First-principles data

Task: estimate the DD-RSH-CAM result for a potassium dopant on a silicon site (K_Si) in β-Si3N4.
Answer: r_min(K–N), charge state q = -1 2.43 Å, displacement of K from the lattice site in charge state -1 2.38 Å, r_min(K–N), charge state q = -2 2.42 Å, displacement of K from the lattice site in charge state -2 2.31 Å, r_min(K–N), charge state q = -3 2.40 Å and displacement of K from the lattice site in charge state -3 2.31 Å